Calculated properties

r2SCAN+D4 run on Lu2Te3 in C2/m finished: energy to create one tellurium vacancy on a crystal facet = 3.62 eV
r2SCAN+D4 run on Y2Te3 in C2/m, element: Te finished: energy to create one tellurium vacancy on a crystal facet = 3.35 eV